At the hybrid DFT (HSE06) level, tetragonal Lu2SnTe [I-42d] shows an electron effective mass of 0.80 m_e.

According to TASK, cubic GeHfO3 [Pm-3m] has an electron effective mass of 0.32 m_e.